DFT results

α-quartz SiO2(0001) covered with geminal silanols at a density of 9.7 nm⁻², band of the Si-O stretch of OH bonded to Si (the lower in wavenumber of 2 such; one mode per cell), 1.4 nm² per periodic cell by PBEsol (remark: not checked against measurements; less sure, as it couples to atoms that were held) -> infrared intensity (per cell, field normal to the surface) 400 km/mol